Simulation summary

Task: estimate the HSE06 hybrid DFT result for K$_{4}$As$_{2}$O$_{7}$ [C2/c].
Answer: calculated band gap 5.48 eV

Task: estimate the r2SCAN meta-GGA result for Zr2CuZn [P4/mmm].
Answer: shear modulus 27.5 GPa, Young's modulus of elasticity 76.7 GPa, Poisson coefficient 0.39, calculated density 7.27 g/cm^3, K 118 GPa and elastic anisotropy (universal index) 2.0